According to PET-OMAD-S (machine-learned potential), monoclinic Pd3Cu2Sb [P2/m, monoclinic] has a mean atomic volume of 14 Å3/atom.